| compound | system | functional | remark | binding energy per atom relative to isolated adatoms (positive = bound) [eV] | E_(N−1) + E1 − EN (adsorbed clusters and isolated adatom) [eV] | E_f/atom, referenced to the bulk metal [eV] | binding energy per atom relative to free atoms (positive = bound) [eV] | ΔE of fission into supported clusters of size 4 and 2 [eV] |
|---|---|---|---|---|---|---|---|---|
| tantalum cluster (n = 6) on a bare TaC(100) substrate | most stable structure located, not reacted with the substrate | RPBE | the same calculation in r2SCAN+rVV10 missed its lab check; a larger cell may hold a lower, longer shape | 1.80 | 2.56 | 1.19 | 6.29 | 2.02 |